Task: estimate the PBEsol result for Ba3CdRh6Zn2 in C2/m (remark: doubtful: it relaxed to a cell whose proportions differ from the given one's by over 8%).
Answer: compression modulus 77 GPa

Q: What does HSE06 give for ordered Sr0.5Ca0.5SnO3 in Imm2 (on the lattice of SrPbSn2O6)?
A: The calculated electronic band gap is 3.4 eV.

Q: What does HSE06 give for Ba3GeOS4 in R3m (remark: doubtful: it includes the strain energy of another functional's geometry)?
A: The formation energy is -1.9 eV atom⁻¹.

Q: What does HSE12s give for ordered GeS1.5Te0.5 in P3m1?
A: The calculated electronic band gap is 0.0 eV.

Q: What does LDA (VWN) give for Al2Cu in Cmcm?
A: The N(E) within ~0.2 eV of EF is 0.336 states/eV per atom.

Q: What does PBEsol give for CsIrTe2 in R-3m (+2.25% uniaxial strain along [0001])?
A: The lowest optical-branch frequency at the BZ center (negative for an imaginary mode) is 47.85 cm^-1.

Q: What does HSE06 give for FeInRh2 in P4/mmm (-3% uniaxial strain along [100])?
A: The N(E) within ~0.2 eV of EF is 0.187 states/eV per atom, the spin polarization near the Fermi level is 42.37 %, the maximum site-projected spin moment is 3.739 Bohr magnetons, the total energy per atom referenced to zero strain is 9.618 meV/atom and the axial stress under uniaxial loading (tensile positive) is -6.804 GPa.

Task: estimate the HSE06 result for CaRuY2 in P4/mmm.
Answer: N(E) within ~0.2 eV of EF 0.466 states/eV per atom

Task: estimate the r2SCAN+SOC result for B2MgRu2 in P4/mbm.
Answer: average volume per atom 11 A^3/atom

Q: What does HSE06 give for Ca3HgTe6Zn2 in P3m1?
A: The formation energy is -1.0 eV atom⁻¹.

Task: estimate the LDA result for OS2Sb2 in Cmc21.
Answer: calculated electronic band gap 0.7 eV

Task: estimate the HSE06 result for Ca2ZnNi2 in Immm (-0.8% biaxial strain in the (100) plane).
Answer: lowest optical-branch frequency at the BZ center (negative for an imaginary mode) 102.0 cm^-1